First-principles data

* AuGeTe in Pmn21, no. 31: DFT-r2SCAN magnetic moment 0.0 Bohr magnetons per atom